First-principles data

r²SCAN gives a silicon-for-hafnium substitution in m-hafnium(IV) oxide (net spin 0 μB at charge 0 and 1 μB at charge -1, in a metastable form at charge 0) (remark: one vibration describes it poorly; from an extrapolated curve; such barriers missed their lab check, and real ones can be far lower) a classical electron-capture energy barrier from the crossing of the configuration-coordinate curves, initial charge 0 of 0.44 eV and a non-radiative electron-capture barrier by Marcus theory, starting from charge state 0 of 0.22 eV.
HSE gives a silicon divacancy in 4H-carborundum (on the quasi-cubic site of Si and the quasi-cubic site of Si, net spin 2 μB at charge 0 and 3 μB at charge -1) (remark: the same atoms are lower as another defect; the spin is unsure; may be a broken-symmetry spin state; from an extrapolated curve; such barriers missed their lab check, and real ones can be far lower) a classical h⁺ capture barrier (CCD curve crossing, q_initial = -1) of 1.07 eV.
HSE predicts that a chromium-for-zirconium substitution in monoclinic zirconium(IV) oxide (net spin 2 μB at charge 0 and 3 μB at charge -1) (remark: such barriers missed their lab check, and real ones can be far lower) has a classical electron-capture energy barrier from the crossing of the configuration-coordinate curves, initial charge 0 of 1.10 eV and a non-radiative electron-capture barrier by Marcus theory, starting from charge state 0 of 1.33 eV.
HSE gives Ge on N's site in wurtzite GaN (P63mc) (net spin 1 μB at charge +4 and 2 μB at charge +3, in a metastable form at charge +4) (remark: it has rearranged away from the named sites; one charge is never the lowest (negative U); the same atoms are lower as another defect; the spin is unsure; a lower electronic state was found; one vibration describes it poorly; from an extrapolated curve; such barriers missed their lab check, and real ones can be far lower) a classical electron-capture energy barrier from the crossing of the configuration-coordinate curves, initial charge +4 of 0.53 eV.
r²SCAN gives Li on In's site in bixbyite In2O3 (Ia-3) (on the In site with 6 O neighbours at a mean 2.19 Å, net spin 1 μB at charge +1 and 0 μB at charge 0) (remark: the same atoms are lower as another defect; such barriers missed their lab check, and real ones can be far lower) a classical electron-capture energy barrier from the crossing of the configuration-coordinate curves, initial charge +1 of 0.00 eV.
DD-r2SCAN predicts that rhodium at an interstitial site in beta-trisilicon tetranitride (#176) (net spin 1 μB at charge -2 and 0 μB at charge -3) (remark: one charge is never the lowest (negative U); the same atoms are lower as another defect; such barriers missed their lab check, and real ones can be far lower) has a classical electron-capture energy barrier from the crossing of the configuration-coordinate curves, initial charge -2 of 0.04 eV and a non-radiative electron-capture barrier by Marcus theory, starting from charge state -2 of 0.10 eV.
r²SCAN predicts that Ru on Al's site in alpha-Al2O3 (R-3c) (net spin 1 μB at charge -4 and 0 μB at charge -5) (remark: one charge is never the lowest (negative U); an unsure charge correction; such barriers missed their lab check, and real ones can be far lower) has a classical electron-capture energy barrier from the crossing of the configuration-coordinate curves, initial charge -4 of 0.16 eV and a non-radiative electron-capture barrier by Marcus theory, starting from charge state -4 of 0.16 eV.
HSE gives Ag on Si's site next to interstitial H in diamond cubic Si (Fd-3m) (net spin 1 μB at charge +1 and 2 μB at charge 0) (remark: the spin is unsure; from an extrapolated curve; such barriers missed their lab check, and real ones can be far lower) a classical h⁺ capture barrier (CCD curve crossing, q_initial = 0) of 0.02 eV.
HSE predicts that a vacancy of O in hexagonal La2O3 (P-3m1) (on the O site with 6 La neighbours at a mean 2.73 Å, net spin 0 μB at charge 0 and 1 μB at charge -1) (remark: one charge is never the lowest (negative U); from an extrapolated curve; such barriers missed their lab check, and real ones can be far lower) has a classical electron-capture energy barrier from the crossing of the configuration-coordinate curves, initial charge 0 of 0.14 eV and a non-radiative electron-capture barrier by Marcus theory, starting from charge state 0 of 0.14 eV.
DD-r2SCAN gives a complex of an indium monovacancy and a lithium-for-zinc substitution in indium gallium zinc oxide (#10) (with its cations ordered, on the In site with 6 O neighbours at a mean 2.19 Å, net spin 2 μB at charge 0 and 1 μB at charge -1) (remark: the same atoms are lower as another defect; from an extrapolated curve; such barriers missed their lab check, and real ones can be far lower) a classical electron-capture energy barrier from the crossing of the configuration-coordinate curves, initial charge 0 of 0.22 eV and a classical h⁺ capture barrier (CCD curve crossing, q_initial = -1) of 0.08 eV.
HISS gives a gold-for-gallium substitution in cubic gallium monophosphide (net spin 1 μB at charge -1 and 0 μB at charge -2) (remark: from an extrapolated curve; such barriers missed their lab check, and real ones can be far lower) a classical h⁺ capture barrier (CCD curve crossing, q_initial = -2) of 1.64 eV.
HISS gives nitrogen at an interstitial site in β-gallium sesquioxide (#12) (net spin 2 μB at charge +1 and 1 μB at charge 0, in a metastable form at charge +1) (remark: such barriers missed their lab check, and real ones can be far lower) a classical electron-capture energy barrier from the crossing of the configuration-coordinate curves, initial charge +1 of 0.15 eV and a non-radiative electron-capture barrier by Marcus theory, starting from charge state +1 of 0.20 eV.
HISS predicts that B on Ge's site next to a vacancy of Si in zinc-blende SiGe (F-43m) (an ordered alloy, net spin 0 μB at charge +1 and 1 μB at charge 0) (remark: the carrier changes its orbital on the way; such barriers missed their lab check, and real ones can be far lower) has a classical h⁺ capture barrier (CCD curve crossing, q_initial = 0) of 0.02 eV.
HSE predicts that a lithium-for-indium substitution in zinc-blende indium monophosphide (net spin 0 μB at charge 0 and 1 μB at charge -1) (remark: the carrier changes its orbital on the way; one vibration describes it poorly; such barriers missed their lab check, and real ones can be far lower) has a classical electron-capture energy barrier from the crossing of the configuration-coordinate curves, initial charge 0 of 0.34 eV.
r²SCAN predicts that zinc at an interstitial site in diamond-cubic germanium (net spin 0 μB at charge +2 and 1 μB at charge +1) (remark: one charge would lose its carrier to a band; such barriers missed their lab check, and real ones can be far lower) has a classical h⁺ capture barrier (CCD curve crossing, q_initial = +1) of 0.51 eV and a Marcus hole-capture barrier, q = +1 of 0.45 eV.
HSE gives potassium at an interstitial site in quartz (silicon(IV) oxide) (#154) (net spin 1 μB at charge 0 and 0 μB at charge -1, in a metastable form at charge 0) (remark: one charge is never the lowest (negative U); such barriers missed their lab check, and real ones can be far lower) a classical electron-capture energy barrier from the crossing of the configuration-coordinate curves, initial charge 0 of 0.08 eV, a non-radiative electron-capture barrier by Marcus theory, starting from charge state 0 of 0.00 eV and a Marcus hole-capture barrier, q = -1 of 1.15 eV.